DFT results

Q: What does r2SCAN give for tetragonal Ir4 Pt1 (#87)?
A: The ħω_p (intraband, unscreened) is 7.92 eV, the plasmonic FOM (−Re ε/Im ε) at 633 nm is 0.71, the absorptance averaged over the solar spectrum in the opaque limit is 20 %, the visible light transmittance of a 10 nm film is 10 %, the spectral width of the indefinite-permittivity range is 0.00 eV and the ⟨ε<sub>2</sub>^inter⟩ (800–2500 nm) is 78.

Task: estimate the r2SCAN result for orthorhombic Rh3 Sc1 Si2 (#74).
Answer: ħω_p (intraband, unscreened) 2.67 eV, smallest principal value of unscreened ħω_p 1.77 eV, lowest plasmon energy 19.82 eV, absorptance averaged over the solar spectrum in the opaque limit 46 %, visible light transmittance of a 10 nm film 25 % and spectral width of the indefinite-permittivity range 0.00 eV

Q: What does r2SCAN give for trigonal Ir1 Ni2 (#164)?
A: The ħω_p (intraband, unscreened) is 6.78 eV, the smallest principal value of unscreened ħω_p is 6.04 eV, the lowest plasmon energy is 20.37 eV, the plasmonic FOM (−Re ε/Im ε) at 633 nm is 0.54, the absorptance averaged over the solar spectrum in the opaque limit is 26 % and the visible light transmittance of a 10 nm film is 15 %.

Task: estimate the r2SCAN result for orthorhombic Mg5 Nb1 Rh6 (#65).
Answer: ħω_p (intraband, unscreened) 4.88 eV, smallest principal value of unscreened ħω_p 4.60 eV, lowest plasmon energy 14.92 eV, absorptance averaged over the solar spectrum in the opaque limit 40 %, visible light transmittance of a 10 nm film 22 % and spectral width of the indefinite-permittivity range 0.00 eV

Task: estimate the r2SCAN result for PdCu2Zn5 (I4/mmm).
Answer: ħω_p (intraband, unscreened) 8.14 eV, smallest principal value of unscreened ħω_p 7.39 eV, lowest plasmon energy 13.47 eV, plasmonic FOM (−Re ε/Im ε) at 633 nm 1.5, absorptance averaged over the solar spectrum in the opaque limit 22 % and visible light transmittance of a 10 nm film 36 %

Task: estimate the r2SCAN result for tetragonal Pd12 Sr1 (#139).
Answer: ħω_p (intraband, unscreened) 3.36 eV, smallest principal value of unscreened ħω_p 3.06 eV, lowest plasmon energy 7.91 eV, plasmonic FOM (−Re ε/Im ε) at 633 nm 0.42, absorptance averaged over the solar spectrum in the opaque limit 33 % and visible light transmittance of a 10 nm film 23 %

Q: What does r2SCAN give for tetragonal As1 Ni5 Sb1 (#123)?
A: The ħω_p (intraband, unscreened) is 4.38 eV, the smallest principal value of unscreened ħω_p is 4.18 eV, the lowest plasmon energy is 17.57 eV, the plasmonic FOM (−Re ε/Im ε) at 633 nm is 0.12, the absorptance averaged over the solar spectrum in the opaque limit is 42 % and the visible light transmittance of a 10 nm film is 30 %.

Task: estimate the r2SCAN result for cubic Ir1 La6 Mg23 (#225).
Answer: ħω_p (intraband, unscreened) 2.08 eV, lowest plasmon energy 10.90 eV, plasmonic FOM (−Re ε/Im ε) at 633 nm 0.80, absorptance averaged over the solar spectrum in the opaque limit 30 %, visible light transmittance of a 10 nm film 26 % and ⟨ε<sub>2</sub>^inter⟩ (800–2500 nm) 55

Task: estimate the r2SCAN result for TaRu2 (Pnma).
Answer: ħω_p (intraband, unscreened) 3.60 eV, smallest principal value of unscreened ħω_p 2.61 eV, lowest plasmon energy 11.59 eV, absorptance averaged over the solar spectrum in the opaque limit 40 %, visible light transmittance of a 10 nm film 12 % and spectral width of the indefinite-permittivity range 0.00 eV

Q: What does r2SCAN give for orthorhombic Al9 Ca3 Pd2 (#71)?
A: The ħω_p (intraband, unscreened) is 3.93 eV, the smallest principal value of unscreened ħω_p is 3.69 eV, the lowest plasmon energy is 14.06 eV, the plasmonic FOM (−Re ε/Im ε) at 633 nm is 0.23, the absorptance averaged over the solar spectrum in the opaque limit is 39 % and the visible light transmittance of a 10 nm film is 22 %.

Q: What does r2SCAN give for orthorhombic Cu1 Sc2 Si1 (#38)?
A: The ħω_p (intraband, unscreened) is 2.72 eV, the smallest principal value of unscreened ħω_p is 1.86 eV, the lowest plasmon energy is 14.76 eV, the plasmonic FOM (−Re ε/Im ε) at 633 nm is 0.01, the absorptance averaged over the solar spectrum in the opaque limit is 46 % and the visible light transmittance of a 10 nm film is 31 %.

Task: estimate the r2SCAN result for orthorhombic Co1 Fe2 (#63).
Answer: ħω_p (intraband, unscreened) 6.53 eV, smallest principal value of unscreened ħω_p 6.35 eV, lowest plasmon energy 6.94 eV, plasmonic FOM (−Re ε/Im ε) at 633 nm 0.06, absorptance averaged over the solar spectrum in the opaque limit 38 % and visible light transmittance of a 10 nm film 24 %

Task: estimate the r2SCAN result for monoclinic Ca4 In1 Ru1 (#15).
Answer: ħω_p (intraband, unscreened) 2.44 eV, smallest principal value of unscreened ħω_p 1.45 eV, lowest plasmon energy 9.55 eV, plasmonic FOM (−Re ε/Im ε) at 633 nm 0.32, absorptance averaged over the solar spectrum in the opaque limit 42 % and visible light transmittance of a 10 nm film 35 %

Q: What does r2SCAN give for orthorhombic Pd1 Pt1 Y1 (#63)?
A: The ħω_p (intraband, unscreened) is 4.57 eV, the smallest principal value of unscreened ħω_p is 4.13 eV, the lowest plasmon energy is 11.69 eV, the plasmonic FOM (−Re ε/Im ε) at 633 nm is 0.05, the absorptance averaged over the solar spectrum in the opaque limit is 44 % and the visible light transmittance of a 10 nm film is 29 %.

Q: What does r2SCAN give for Sr2In7 (P-3m1)?
A: The ħω_p (intraband, unscreened) is 4.74 eV, the smallest principal value of unscreened ħω_p is 3.45 eV, the lowest plasmon energy is 10.96 eV, the plasmonic FOM (−Re ε/Im ε) at 633 nm is 0.68, the absorptance averaged over the solar spectrum in the opaque limit is 30 % and the visible light transmittance of a 10 nm film is 22 %.

Task: estimate the r2SCAN result for orthorhombic Ag1 Ga2 Mg1 Zn1 (#63).
Answer: ħω_p (intraband, unscreened) 6.73 eV, smallest principal value of unscreened ħω_p 5.61 eV, lowest plasmon energy 12.59 eV, plasmonic FOM (−Re ε/Im ε) at 633 nm 1.1, absorptance averaged over the solar spectrum in the opaque limit 19 % and visible light transmittance of a 10 nm film 16 %

Q: What does r2SCAN give for rhombohedral Pd4 W1 (#166)?
A: The ħω_p (intraband, unscreened) is 5.88 eV, the smallest principal value of unscreened ħω_p is 3.71 eV, the lowest plasmon energy is 23.44 eV, the plasmonic FOM (−Re ε/Im ε) at 633 nm is 0.62, the absorptance averaged over the solar spectrum in the opaque limit is 27 % and the visible light transmittance of a 10 nm film is 17 %.

Task: estimate the r2SCAN result for tetragonal Cu1 In5 (#123).
Answer: ħω_p (intraband, unscreened) 9.21 eV, smallest principal value of unscreened ħω_p 8.97 eV, lowest plasmon energy 11.47 eV, plasmonic FOM (−Re ε/Im ε) at 633 nm 2.1, absorptance averaged over the solar spectrum in the opaque limit 11 % and visible light transmittance of a 10 nm film 14 %

Task: estimate the r2SCAN result for LaRhCu (Imma).
Answer: ħω_p (intraband, unscreened) 3.27 eV, smallest principal value of unscreened ħω_p 3.12 eV, lowest plasmon energy 11.98 eV, absorptance averaged over the solar spectrum in the opaque limit 42 %, visible light transmittance of a 10 nm film 19 % and spectral width of the indefinite-permittivity range 0.00 eV

Q: What does r2SCAN give for Ir3In2Sn2 (C2/m)?
A: The ħω_p (intraband, unscreened) is 4.07 eV, the smallest principal value of unscreened ħω_p is 2.70 eV, the lowest plasmon energy is 14.19 eV, the plasmonic FOM (−Re ε/Im ε) at 633 nm is 0.19, the absorptance averaged over the solar spectrum in the opaque limit is 42 % and the visible light transmittance of a 10 nm film is 33 %.

Q: What does r2SCAN give for Nb2Si (I4/mcm)?
A: The ħω_p (intraband, unscreened) is 3.41 eV, the smallest principal value of unscreened ħω_p is 2.98 eV, the lowest plasmon energy is 20.59 eV, the absorptance averaged over the solar spectrum in the opaque limit is 42 %, the visible light transmittance of a 10 nm film is 18 % and the spectral width of the indefinite-permittivity range is 0.00 eV.

Task: estimate the r2SCAN result for Ni6CuAl (P4/mmm).
Answer: ħω_p (intraband, unscreened) 5.00 eV, smallest principal value of unscreened ħω_p 4.78 eV, plasmonic FOM (−Re ε/Im ε) at 633 nm 0.52, absorptance averaged over the solar spectrum in the opaque limit 30 %, visible light transmittance of a 10 nm film 23 % and spectral width of the indefinite-permittivity range 0.00 eV

Q: What does r2SCAN give for RhAu2Zn5 (I4/mmm)?
A: The ħω_p (intraband, unscreened) is 6.79 eV, the smallest principal value of unscreened ħω_p is 5.25 eV, the lowest plasmon energy is 12.73 eV, the plasmonic FOM (−Re ε/Im ε) at 633 nm is 0.56, the absorptance averaged over the solar spectrum in the opaque limit is 32 % and the visible light transmittance of a 10 nm film is 31 %.

Q: What does r2SCAN give for Sc6Rh5Al (Immm)?
A: The ħω_p (intraband, unscreened) is 3.16 eV, the smallest principal value of unscreened ħω_p is 3.09 eV, the lowest plasmon energy is 12.77 eV, the plasmonic FOM (−Re ε/Im ε) at 633 nm is 0.42, the absorptance averaged over the solar spectrum in the opaque limit is 41 % and the visible light transmittance of a 10 nm film is 47 %.

Q: What does r2SCAN give for cubic O6 Ru1 Sr2 Ta1 (#225)?
A: The ħω_p (intraband, unscreened) is 2.21 eV, the lowest plasmon energy is 0.97 eV, the transparency window width above the plasmon energy is 1.64 eV, the absorptance averaged over the solar spectrum in the opaque limit is 78 %, the visible light transmittance of a 10 nm film is 90 % and the ⟨ε<sub>2</sub>^inter⟩ (800–2500 nm) is 0.11.

Task: estimate the r2SCAN result for HfCrFe (Imma).
Answer: ħω_p (intraband, unscreened) 3.64 eV, lowest plasmon energy 18.65 eV, absorptance averaged over the solar spectrum in the opaque limit 41 %, visible light transmittance of a 10 nm film 16 % and ⟨ε<sub>2</sub>^inter⟩ (800–2500 nm) 35

Task: estimate the r²SCAN+rVV10 result for monoclinic Rh1 S3 Sn1 (#11).
Answer: ħω_p (intraband, unscreened) 1.80 eV, smallest principal value of unscreened ħω_p 1.42 eV, lowest plasmon energy 19.80 eV, onset of interband transitions 0.30 eV, absorptance averaged over the solar spectrum in the opaque limit 57 % and visible light transmittance of a 10 nm film 33 %

Task: estimate the r2SCAN result for monoclinic Ca2 Ge2 Zn1 (#12).
Answer: ħω_p (intraband, unscreened) 1.51 eV, smallest principal value of unscreened ħω_p 1.12 eV, lowest plasmon energy 13.90 eV, absorptance averaged over the solar spectrum in the opaque limit 52 %, visible light transmittance of a 10 nm film 20 % and spectral width of the indefinite-permittivity range 0.00 eV

Q: What does r2SCAN give for orthorhombic Mo14 Ti1 V1 (#65)?
A: The ħω_p (intraband, unscreened) is 7.01 eV, the smallest principal value of unscreened ħω_p is 6.69 eV, the lowest plasmon energy is 11.14 eV, the plasmonic FOM (−Re ε/Im ε) at 633 nm is 0.07, the absorptance averaged over the solar spectrum in the opaque limit is 33 % and the visible light transmittance of a 10 nm film is 14 %.

Q: What does r2SCAN give for cubic In5 S8 (#216)?
A: The ħω_p (intraband, unscreened) is 1.02 eV, the lowest plasmon energy is 0.83 eV, the transparency window width above the plasmon energy is 0.00 eV, the absorptance averaged over the solar spectrum in the opaque limit is 80 %, the visible light transmittance of a 10 nm film is 83 % and the ⟨ε<sub>2</sub>^inter⟩ (800–2500 nm) is 2.2.

Q: What does r2SCAN give for CaPdGa3 (I4mm)?
A: The ħω_p (intraband, unscreened) is 6.27 eV, the smallest principal value of unscreened ħω_p is 6.17 eV, the lowest plasmon energy is 13.22 eV, the plasmonic FOM (−Re ε/Im ε) at 633 nm is 0.97, the absorptance averaged over the solar spectrum in the opaque limit is 31 % and the visible light transmittance of a 10 nm film is 30 %.

Task: estimate the r2SCAN result for orthorhombic Au1 Ca1 La1 Pd1 (#38).
Answer: ħω_p (intraband, unscreened) 3.98 eV, smallest principal value of unscreened ħω_p 3.03 eV, lowest plasmon energy 11.08 eV, plasmonic FOM (−Re ε/Im ε) at 633 nm 0.03, absorptance averaged over the solar spectrum in the opaque limit 43 % and visible light transmittance of a 10 nm film 35 %